DFT results

monoclinic (P21/c) ZrO2 with Ba on 3.12% of the cation sites and Ta on 6.25% of the cation sites, stress-free, one quasi-random Zr29Ta2BaO64 cell
functional: r²SCAN+rVV10
remark: not checked against measurements
orientationally averaged ε_∞: 4.95

m-phase ZrO2 (P21/c) containing yttrium at 12.5% and molybdenum at 6.25% of all cations, stress-free, one quasi-random Zr26Y4Mo2O64 cell
functional: DFT (PBEsol)
remark: not checked against measurements
orientationally averaged ε_∞: 5.46

tetragonal (P42/nmc) ZrO2 with La on 12.5% of the cation sites and compensating vacancies on 3.12% of the O sites, with the dopants filling adjacent cation planes in turn, normal to the polar phase's a axis, stress-free, Zr28La4O62 cell
functional: DFT (r2SCAN)
remark: not checked against measurements; the tetragonal cell is distorted, and is tetragonal only on average; the cell is held, and may deform if free
orientationally averaged ε_∞: 4.94

vacancy-compensated Sc-doped Hf0.25Zr0.75O2 (monoclinic, P21/c) with 6.25% Sc on cation sites and 1.56% vacancies on O sites, stress-free, one quasi-random Zr23Hf7Sc2O63 cell
functional: DFT (r2SCAN)
remark: not checked against measurements
orientationally averaged ε_∞: 4.73